Computed values

Task: estimate the r²SCAN+rVV10 result for ZrO$_2$ (polar orthorhombic, Pca2_1) with Mg on 3.12% of cation sites and O-site vacancies of which 1.56% of O sites are compensating and 3.12% uncompensated (zero external stress, random alloy modelled by one Zr$_{31}$MgO$_{61}$ SQS).
Answer: ECN of Mg 5.7, mean bond length at Mg sites 2.123 Å, ECN of Zr 6.4, mean bond length at Zr sites 2.140 Å, ECN of O 3.4 and mean bond length at O sites 2.140 Å

Q: What does r²SCAN+rVV10 give for vacancy-compensated Mg-doped Pca2₁ ZrO$_2$, Mg on 6.25% of cation sites and vacancies on 3.12% of O sites (epitaxially strained to the (001) plane of the polar phase at 0% biaxial strain, in its own lowest-energy orientation, single Zr$_{30}$Mg$_2$O$_{62}$ SQS) (remark: the best-oriented polar phase is strongly distorted)?
A: The ECN of Mg is 5.4, the mean bond length at Mg sites is 2.077 Å, the ECN of Zr is 6.5, the mean bond length at Zr sites is 2.138 Å, the ECN of O is 3.4 and the mean bond length at O sites is 2.137 Å.